First-principles data

α-cristobalite SiO2(101) with 4.9 single silanols per nm², etch step (*O)3ZrF + HF(g) → (*O)2ZrF2···*OH (HF adding across the Zr-O back bond; Zr in place of the reacting Si atom), 1.63 nm² cell
functional: HSE06-D3(BJ)//r²SCAN+rVV10 with a CCSD(T) cluster correction
remark: not checked against measurements; a lower adsorbed state, with the proton already passed, may exist
adsorption energy before reaction (negative if bound): -0.82 eV

H-covered Si(100)-(2×1) at 1 ML (one H per dimer atom), reaction Si-H* + Hf(NEt2)4 → Si-Hf(NEt2)3* + HNEt2 (ligand exchange on a hydrogen-ended surface), 1.18 nm² cell
functional: ωB97M-V//r²SCAN+rVV10
remark: not checked against measurements
adsorption energy before reaction (negative if bound): -1.10 eV
reaction energy (from the separated reactants to the separated products): -0.27 eV
reaction energy (from the separated reactants to the separated products, at the best site found): -0.42 eV
reaction energy (from the separated reactants to the adsorbed products, before desorption): -0.68 eV
desorption energy of the gaseous product: 0.41 eV

hydroxylated monoclinic HfO2(001), with 7.6 bridging OH per nm², reaction O-H* + AlMe3 → O-AlMe2* + CH4 (first ligand exchange), 1.06 nm² cell
functional: r²SCAN+rVV10
remark: not checked against measurements
adsorption energy before reaction (negative if bound): -1.86 eV
reaction energy (from the separated reactants to the separated products): -2.39 eV
reaction energy (from the separated reactants to the separated products, at the best site found): -3.35 eV
reaction energy (from the separated reactants to the adsorbed products, before desorption): -2.67 eV
desorption energy of the gaseous product: 0.28 eV

β-Si3N4(0001) surface with 6.0 NH2/nm² and 6.0 NH/nm², reaction N-H* + AlMe2(OiPr) → N-AlMe2* + iPrOH (first ligand exchange), 1.50 nm² cell
functional: r²SCAN+rVV10
remark: not checked against measurements
adsorption energy before reaction (negative if bound): -1.87 eV
reaction energy (from the separated reactants to the separated products): 0.24 eV
reaction energy (from the separated reactants to the separated products, at the best site found): -0.22 eV
reaction energy (from the separated reactants to the adsorbed products, before desorption): -1.07 eV
desorption energy of the gaseous product: 1.31 eV